Calculated properties

Calculations on monoclinic BaYCuSe3 (space group P21/m, no. 11) with r²SCAN+rVV10 yield an energy separation ΔE to the next valence band of 0.14 eV. With r2SCAN, we obtain for cubic Y2Pd2O7 (space group Fd-3m, no. 227) an energy separation ΔE to the next valence band of 0.00 eV. Calculations on Sr2LaInSe4 (space group P2/m) with r²SCAN+rVV10 yield an energy separation ΔE to the next valence band of 1.76 eV. Calculations on orthorhombic MgGe2Se3 (space group Immm, no. 71) with r2SCAN yield an energy separation ΔE to the next valence band of 1.81 eV. Calculations on C6H8Na2O11S2 (space group P-1) with r²SCAN+rVV10 yield an energy separation ΔE to the next valence band of 0.52 eV. With r²SCAN+rVV10, we obtain for Li2CaSnBr6 (space group R3) an energy separation ΔE to the next valence band of 0.95 eV. With r2SCAN, we obtain for monoclinic SrMo2O4(AsO4)2 (space group P21/c, no. 14) an energy separation ΔE to the next valence band of 0.00 eV. With r2SCAN, we obtain for orthorhombic TlBi3O4I2 (space group Amm2, no. 38) an energy separation ΔE to the next valence band of 0.15 eV.